First-principles data

compound	system	functional	shortest Br-F bond distance [angstrom]	largest bond length d(Br–F) [angstrom]
gaseous bromine trifluoride (BrF3)	Br atom (bonded to 3 F), isolated gas-phase molecule	r2SCAN+rVV10	1.74	1.83